First-principles data

Formula; Space group; Case; Functional; Remark; Lowest resonance frequency in phonon scattering from the phase shifts, including broad resonances [THz]
β-gallium oxide; -; gallium-site barium (Ba_Ga), tetrahedral Ga site, charge -1; PBEsol (partly with r2SCAN force constants) + T-matrix; "not checked against measurements; the defect's scattering is probably a little low; a charged defect's resonance can depend on the cell's size"; 1.7
diamond cubic silicon; Fd-3m; potassium in an interstitial position (K_i), charge +1; HSE06 (partly with r2SCAN force constants) + T-matrix; not checked against measurements; 7.0
zinc-blende boron phosphide; F-43m; copper in an interstitial position (Cu_i), charge +1; PBEsol (partly with r2SCAN force constants) + T-matrix; not checked against measurements; 3.8
α-germanium; -; silicon in an interstitial position (Si_i), charge +2; r2SCAN + T-matrix; not checked against measurements; 3.7
diamond (carbon); -; lithium in an interstitial position (Li_i), charge +1; r2SCAN + T-matrix; not checked against measurements; 27
zinc-blende aluminum phosphide; F-43m; phosphorus-site hydrogen (H_P), charge +2, H relaxed off the site; PBEsol (partly with r2SCAN force constants) + T-matrix; "not checked against measurements; the defect's scattering is probably a little low; a charged defect's resonance can depend on the cell's size"; 6.3
zinc-blende gallium phosphide; F-43m; phosphorus-site fluorine (F_P), neutral, F relaxed off the site, like an interstitial beside a vacancy; PBEsol (partly with r2SCAN force constants) + T-matrix; "not checked against measurements; rough, as an atom is too loosely held to be harmonic"; 2.0
zinc-blende indium arsenide; F-43m; arsenic-site nitrogen (N_As), neutral; PBEsol (partly with r2SCAN force constants) + T-matrix; "not checked against measurements; the host's gap nearly or wholly closes in this functional"; 2.2
zinc-blende gallium arsenide; F-43m; titanium in an interstitial position (Ti_i), charge +1, 3 unpaired electrons; PBEsol (partly with r2SCAN force constants) + T-matrix; "not checked against measurements; the defect's scattering is probably a little low; a charged defect's resonance can depend on the cell's size; leaves out scattering by the defect's spin or reorientation"; 2.0
indium gallium zinc oxide; R3m; zinc-site tin (Sn_Zn), ordered model, charge +2; PBEsol (partly with r2SCAN force constants) + T-matrix; "not checked against measurements; the defect's scattering is probably a little low; a charged defect's resonance can depend on the cell's size; the real, disordered material conducts heat much less well"; 4.9
4H-silicon carbide; P6_3mc; boron in an interstitial position (B_i), 4H polytype, charge +3; HSE06 (partly with r2SCAN force constants) + T-matrix; "not checked against measurements; the defect's scattering is probably a little low; a charged defect's resonance can depend on the cell's size; from a small supercell, whose images affect the defect strongly"; 11
BN; F-43m; F on N's site, neutral; r2SCAN + T-matrix; "not checked against measurements; rough, as a distortion around the defect is nearly unstable"; 5.0
monoclinic HfO2; P21/c; Al on Hf's site, charge +1; PBEsol (partly with r2SCAN force constants) + T-matrix; "not checked against measurements; the defect's scattering is probably a little low; a charged defect's resonance can depend on the cell's size; the host's anharmonic force constants fit less well than usual; rough, as a distortion around the defect is nearly unstable"; 1.9
wurtzite indium nitride; P6_3mc; vacant In lattice site, charge -3; PBEsol (partly with r2SCAN force constants) + T-matrix; "not checked against measurements; the defect's scattering is probably a little low; a charged defect's resonance can depend on the cell's size; the host's gap nearly or wholly closes in this functional; a lower structure may have been missed; this charge state may not be the stable one"; 2.4
wurtzite AlN; P63mc; interstitial As, neutral, 1 unpaired electron; r2SCAN + T-matrix; "not checked against measurements; leaves out scattering by the defect's spin or reorientation"; 3.4
tetragonal germanium dioxide; -; oxygen-site sulfur (S_O), neutral; PBEsol (partly with r2SCAN force constants) + T-matrix; not checked against measurements; 3.9